Simulation summary

At the DFT-PBEsol level, B20 CoSi (P2$_1$3, no. 198) (ε = -3% along [001], all other strain components zero) shows an energy difference ΔE with respect to the unstrained lattice of 13.79 meV/atom and a σ (uniaxial, tension positive) of -14.11 GPa.
At the DFT-PBE level, a two-dimensional structure of MoS$_2$ (in-plane strain: +3%, biaxial) shows a theoretical minimum vertical band gap of 1.383 eV.
At the GW (G0W0@PBE) level, SiH (P-3m1) (-3% biaxial strain in the (0001) plane, other dimensions held) shows a theoretical minimum vertical band gap of 3.366 eV.
According to PET-OMat-S (machine-learned potential), AgLu2Ge2 (P4/mbm) has a minimum optical phonon frequency ω$_{min}$ at the Γ point (imaginary modes negative) of 32.53 cm-1.
At the WC level, orthorhombic HfW$_2$ZrSi$_4$ (Pmm2, no. 25) (at p = 4 GPa) shows a volume of 15.8 Å^3/atom.
At the DFT-PBEsol level, cubic Fe$_4$BaSb$_{12}$ (Im$\bar{3}$, no. 204) shows a volume of 22.2 Å^3/atom.
According to DFT-PBEsol, BaSrTi2O6 (P4/mmm) has a volume of 12.2 Å^3/atom.
At the PBE+D3(BJ) level, rhombohedral InSe ([11$\bar{2}$0] axis strained uniaxially by -1%) shows a c lattice constant of 24.98 Å, a calculated density of 5.513 g cm⁻³, a ⟨d$_{NN}$⟩ of 2.657 Å, a shortest In–neighbor distance in the first coordination shell of 2.657 Å, a maximum first-shell In–neighbour separation r$_{max}$ of 2.793 Å and a mean ε$_{trans}$ of 0.269 %. In the lab, unstrained InSe (rhombohedral, R3m) shows a density of 5.59 g/cm³. In the lab, unstrained InSe (γ-3R, R3m) shows a = 4, c = 24.946 Å (single crystal).
At the DFT (LDA) level, rhombohedral GaInSe$_2$ (R3m, no. 160) ((0001) biaxial strain, ε = +1%) shows a volume of 26.1 Å^3/atom.
At the DFT (LDA) level, hexagonal VTl$_2$CS (P$\bar{6}$m2, no. 187) (ferromagnetic order) shows a unit cell dimension a of 3.422 Å, a c lattice constant of 9.236 Å, a calculated density of 8.933 g cm⁻³ and a ⟨d$_{NN}$⟩ of 2.422 Å.
According to WC, hexagonal In$_2$CdGeO$_6$ (P$\bar{6}$m2, no. 187) (remark: doubtful: it includes the strain energy of another functional's geometry) has an E$_f$ of -1.34 eV per atom.
At the SevenNet-0 (machine-learned potential) level, orthorhombic NbTaO$_4$ (Pmn2$_1$, no. 31) shows a volume of 12.1 Å^3/atom.